First-principles data

Compound & Symmetry & System & Theory & Remark & Result \\
\hline
bcc Cr & - & (001) facet, film thickness 5.6 Å & DFT (LDA) & doubtful & density of electronic states g(E) within roughly 0.2 eV on either side of the Fermi level 1.498 states/eV per atom \\
tetragonal Fe$_2$B & I4/mcm & (101) facet, film thickness 4.8 Å & DFT-PBE & - & density of electronic states g(E) within roughly 0.2 eV on either side of the Fermi level 0.792 states/eV per atom; spin polarization ratio near the Fermi energy -30.88 %; highest spin magnetic moment among all atomic sites 2.689 μB \\